r²SCAN predicts that LuNbGe (space group P4/nmm) (remark: the magnetic order is undecided) has a net moment of 0.21 μB/atom.

r²SCAN gives LaScN2 (space group No. 12) a net moment of 0.00 μB/atom.

r2SCAN+U predicts that PrEuTiO4 (space group No. 14) (remark: 4f moments left out; the magnetic order is undecided) has a net moment of 0.98 μB/atom.

r²SCAN predicts that Ni2TaSi (space group No. 62) has a net moment of 0.00 μB/atom.

r²SCAN predicts that YScF6 (space group No. 166) has a net moment of 0.00 μB/atom.

r2SCAN+rVV10 predicts that Ga2RuO7 (space group No. 2) has a net moment of 0.00 μB/atom.

r²SCAN predicts that In2RuO6 (space group No. 166) (remark: the magnetic order is undecided) has a net moment of 0.22 μB/atom.

HSE06+D3 gives ZnCrTiSe3S (space group No. 76) a net moment of 0.57 μB/atom.